First-principles data

formula; space group; method; volume [Å³/atom]
Sc4GaAlN6 (scandium gallium aluminum nitride); Amm2, #38; PET-OMat-S (machine-learned potential); 10.9